ZnSc₂Zr in P4/mmm by WC → mean atomic volume 20 Å3/atom
Cs₂HfF₆ in P3̄m1 by DFT (r2SCAN) (remark: without LO-TO splitting) → top zone-centre optical mode 581 cm-1
Li₂HfO₃ in C2/m by r²SCAN+D3(BJ)-ATM → mean atomic volume 10 Å3/atom
AgMn2TlTe4 in I-42m by hybrid DFT (HSE06) → min. optical phonon freq. at Γ (imag. as negative) 38.12 cm-1
In₂Ga₂AlP₅ in Imm2 by DFT-PBEsol → electron effective mass 0.11 m0
Pb₆CdSe₇ in I4/mmm by DFT (r2SCAN) → harmonic average of the effective mass of holes over crystal directions 0.210 m0
Hf₂TiSiC₄ in P3m1 by DFT-PBEsol → electron effective mass 0.50 m0
Tl₃In₂Cl₂Br₃ in Cm by CHGNet 0.3.0 (machine-learned potential) (remark: without LO-TO splitting) → top zone-centre optical mode 113 cm-1